Li₄Fe₃CrO₈ (Pmma) by r2SCAN+U -> modulus of rigidity (G) 85 GPa, elastic modulus (E) 212 GPa
BaBe₃O₄ (P-62c) by r²SCAN -> crystal density 4.39 g/cm^3, cohesive energy E_c 6.04 eV atom⁻¹
RbCaAu2As2 (P-3m1) by r²SCAN -> crystal density 7.07 g/cm^3, energy above the lowest-energy combination of other phases 19 meV per atom, cohesive energy E_c 3.31 eV atom⁻¹, electronic density of states at the Fermi level N(E_F) 0.27 per eV per atom
Bi₂MgTe₄ (C2/m), Mg-on-Bi antisite (MgBi) by r2SCAN+rVV10, against HSE06's band edges -> donor level below the CBM 1.32 eV, acceptor ionisation energy (E_A − E_V) 0.06 eV, min(E_T − E_V, E_C − E_T) for the deepest defect level 0.06 eV